{"formula": "ThS", "sg": "Fm-3m", "case": "(110) surface, 4.0 Å film", "xc": "r²SCAN", "surface energy γ [J m⁻²]": 1.34}